{"formula": "atomic B on Ir(111)", "xc": "rev-vdW-DF2", "nearest-neighbour B_ads–Ir_surf distance [angstrom]": 2.01}